Calculated properties

Crystal; Case; Method; Result
bare Rh(111) surface; ordered monolayer of the thiol C11H22S (R-SH → RS* + ½ H2, R = undec-10-enyl), 5.36 molecules per nm², 1 per cell; rev-vdW-DF2; "number of gauche defects in the chains 0 per cell; mean number of adsorbate–substrate bonds 3 per molecule; average S(molecule)–Rh(surface) bond distance 2.45 Å"
uncoated TiN(100) substrate; ordered monolayer of the thiol C6H5F9S (R-SH → RS* + ½ H2, R = 1H,1H,2H,2H-perfluorohexyl), 3.74 molecules per nm², 2 per cell; rev-vdW-DF2; "number of gauche defects in the chains 0 per cell; mean number of adsorbate–substrate bonds 2 per molecule; average S(molecule)–Ti(surface) bond distance 2.63 Å"